Calculated properties

Calculations on stibnite Sb2S3 [Pnma] with r2SCAN+D3 (remark: without LO-TO splitting) yield a highest zone-center phonon of 346 cm-1.